r²SCAN gives an O atom (bonded to 2 In and 1 Ga; 3.52 Å from the defect) at interstitial H (charge -1; as H on metal; nearest metals Ga at 1.6 Å, Zn at 2.6 Å, Ga at 2.8 Å, Zn at 2.9 Å and In at 3.0 Å) in a-InGaZnO (In:Ga:Zn = 1:2:1) (remark: not checked against measurements; a learned potential made the glass; usually not the lowest form at this charge; includes a lasting rearrangement of the glass; without the cell's charged background, about 0.2 eV higher per unit of positive charge; with the core hole its sign may differ) a ΔE<sub>B</sub>(O 1s, initial state) with respect to the pristine-film O average of -0.23 eV and an initial-state ΔBE(O 1s) vs. the same atom without the defect of 0.05 eV.

RPBE//rev-vdW-DF2 gives AlH(CH<sub>3</sub>)<sub>2</sub> on Al<sub>3</sub>Sc(111) with mixed Al/Sc termination and a Me-amd precoverage of 2.5 per nm² (2.03 nm² cell, Me-amd: N,N'-dimethylacetamidinate) (remark: the same calculation in rev-vdW-DF2 missed its lab check on clean surfaces) an E<sub>ads</sub> (negative if bound) of 0.51 eV.

HSE06 on r2SCAN geometries gives an In atom (bonded to 5 O at 2.05 to 2.31 Å) in amorphous oxide of In and Zn in the atomic ratio 1:1 (quenched structure 5, no defects) (remark: such values missed their lab check, which had only other elements; a learned potential made the glass) a ¹¹⁵In NQCC (C_Q) of 111 MHz.

r²SCAN predicts that Mg on Si's site next to Si on C's site in 4H-SiC (P63mc) (4H polytype, charge +3, Cs symmetry, atom: the defect's Si, with 4 C, 1 Mg and 3 Si as neighbours) has an Einstein wavenumber ν̃_E in the stiffest direction with the remaining atoms held fixed of 559 cm^-1, a second-highest vibrational wavenumber from the single-atom partial Hessian (all other atoms frozen) of 527 cm^-1 and a lowest principal Einstein frequency of the atom with the rest of the lattice held fixed of 480 cm^-1.

a mean-field microkinetic model on r2SCAN+rVV10//rev-vdW-DF2 (worse than guessing on published processes) gives thermal ALD of W on W(110) from WF6, then Si2H6 (doses: 10 Pa for 2 s then 100 Pa for 10 s, with 5 s purges) (remark: this model missed its lab check; some by-products' volatility is assumed; self-limited growth) a net GPC (W, 200 °C) of 11 atoms/nm², a net GPC (W, 300 °C) of 11 atoms/nm² and a net GPC (W, 400 °C) of 11 atoms/nm².

HSE06 (relaxed in HSE06) + transition-state theory with r2SCAN prefactors predicts that Cl interstitial in amorphous InGaZnO<sub>4</sub> (cooling rate 270 K/ps) (mean value over the sites) (remark: a learned potential made the glass; not checked against measurements; a lower hop is often missed; one hop doesn't show how mobile it is) has a log10 of the lowest-barrier hop rate per second, charge -1, Cl moving to another site, at 100 °C of -0.5, a log10 of the lowest-barrier hop rate per second, charge -1, Cl moving to another site, at 250 °C of 3.3 and a log10 of the lowest-barrier hop rate per second, charge -1, Cl moving to another site, at 400 °C of 5.3.

ωB97X-D3(BJ) gives gaseous Ti(SiH3)(NMe2)3⁺ (doublet, rearranged, cation of: tris(dimethylamido)(silyl)titanium) a ZPVE of 7.494 eV.

RPBE//rev-vdW-DF2 gives the reaction Ni(Me-amd)2(g) + 4 O2(g) → Ni(s) + 4 CO2(g) + 4 HCN(g) + 7 H2(g) (Me-amd: N,N'-dimethylacetamidinate) (remark: this method missed its lab check, putting depositions too far uphill) a ΔE<sub>elec</sub> of reaction of -10.10 eV, a thermodynamic driving force as ΔG of reaction at 200 °C, each gas at 1 bar of -17.89 eV, a thermodynamic driving force as ΔG of reaction at 300 °C, each gas at 1 bar of -19.19 eV and a thermodynamic driving force as ΔG of reaction at 400 °C, each gas at 1 bar of -20.50 eV.

r2SCAN on HSE06 geometries gives a Ti–vacancy defect pair (TiZr–VO) in monoclinic ZrO<sub>2</sub> (No. 14) (charge 0, spin 1, on the O site with 3 Zr at a mean 2.09 Å, about C1 symmetry, nucleus: O with 2 Zr at 2.03 to 2.09 Å and 1 Ti at 2.04 Å, 2.04 Å from the atom with the most spin) (remark: in a test radical the isotropic part was over 25% off the all-electron value) an a<sub>iso</sub>(¹⁷O) of 1.82 MHz and a ¹⁷O dipolar hyperfine coupling T (A∥ = a<sub>iso</sub> + 2T) of -1.60 MHz.

rev-vdW-DF2 gives substitutional H at a site 2.4 Å below the Al(111) surface (H at the side of the vacancy, vacancy formation included) a vertical offset of H above the highest atoms of the clean substrate of -1.66 Å, a H offset from the lattice site of 1.72 Å, a nearest H–Al separation of 1.83 Å, a Bader effective charge of H of -0.92 e and a greatest distance moved by a host atom of 0.21 Å.

transition-state theory on r2SCAN+rVV10 gives the reaction Sn-O + H2O → Sn-OH + H-O of one molecule with one Sn-O bond in SnO<sub>2</sub> glass (for one representative 2.05 Å Sn–O bond, attacked Sn coordinated by 6 O, leaving O by 3 Sn, at 102° and 130° to the breaking bond) (remark: not checked against measurements; a learned potential made the glass; other bonds change too; the search is unsure in glasses with a metal; includes the molecule's move from another atom, where it may react more easily; the attacked bond doesn't fully break; no tunnelling or back reaction) a decadic logarithm of the rate coefficient in s⁻¹ for a molecule in the site neighbouring the bond at 400 °C of 12.5 and a decadic logarithm of the rate coefficient in s⁻¹ for a molecule in the site neighbouring the bond at 900 °C of 12.8.

PBEsol on r2SCAN geometries predicts that an Ir atom inserted into amorphous Na<sub>2</sub>Si<sub>2</sub>O<sub>5</sub> (charge: 0, configurational average over supercells) (remark: not checked against measurements; a learned potential made the glass) has an energy barrier to migrate 10 Å from the most stable site of 2.61 eV.

non-spin-polarized r2SCAN+rVV10//rev-vdW-DF2 gives the reaction MoO2Cl2* + SiH3* → MoO2Cl* + SiH3Cl* on Mo5Si3(110) (remark: the same calculation in rev-vdW-DF2 missed its lab check; these minima needn't be the lowest) an activation barrier of the forward step, referenced to the local minimum just before the saddle point of 0.398 eV and an activation energy for the back reaction from the local minimum just after the saddle point of 0.597 eV.

r2SCAN+rVV10 predicts that the band of the Si-N stretch of NH2 bonded to Si (3 modes per cell) at the reacting site before the step N-H* + Hf(OMe)4 → N-Hf(OMe)3* + MeOH on β-Si<sub>3</sub>N<sub>4</sub>(0001) with NH<sub>2</sub> and NH coverages of 6.0 and 6.0 nm⁻² (cell area 1.5 nm²) (remark: such values missed their lab check in r2SCAN+rVV10) has a harmonic wave number of the lowest-energy mode in the band of 825 cm^-1, a position of the band's highest-lying mode in the harmonic approximation of 842 cm^-1, a harmonic wavenumber for polarization perpendicular to the surface of 842 cm^-1 and a harmonic frequency ω as probed by a surface-parallel IR field of 833 cm^-1.

HSE06 ΔSCF on r2SCAN+rVV10 geometries predicts that a surface Al atom (bonded to 3 N; 2.1 Å below the adsorbate-free surface's top heavy atom) beside reacted InMe3 (split into C2H6In (on Al and F) and CH3 (on Al)) on (0001)-oriented AlN with three-quarters of a monolayer of fluorine atoms, referenced to the topmost aluminum layer (1.00 nm⁻² coverage) (remark: its lab check passed, but had no case like this; the slab has an unscreened polarization field; the slab's own field lowers the top's lines by roughly 0.55 eV against the substrate's; other products may be lower) has an Al 2p3/2 CLS relative to the substrate component of 0.68 eV.

rev-vdW-DF2 predicts that the reaction SiCl<sub>3</sub>N(C(CH<sub>3</sub>)(NCH(CH<sub>3</sub>)<sub>2</sub>))(CH(CH<sub>3</sub>)<sub>2</sub>)* → SiCl<sub>2</sub>N(C(CH<sub>3</sub>)(NCH(CH<sub>3</sub>)<sub>2</sub>))(CH(CH<sub>3</sub>)<sub>2</sub>)* + Cl* at the Ni/Si-terminated NiSi(010) surface, with lattice constants b < a < c (remark: not checked against measurements; a lower, chelated state may have been missed) has a ΔE<sub>rxn</sub> (species adsorbed separately) of -1.36 eV.